Crystal  System  Method  Length of the new hafnium–chlorine bond in the reaction product [Å]  Length of the new nitrogen–hydrogen bond in the reaction product [Å]
β-Si3N4(0001) with 6.0 NH2 and 6.0 NH per nm²  etch step (*N)2(*NH)HfF + HCl(g) → (*N)2HfClF···*NH2 (HCl adding across the Hf-N back bond (to *NH); Hf in place of the reacting Si atom; the site also has a dative bond to *NH), 1.50 nm² cell  r2SCAN+rVV10  2.54  1.03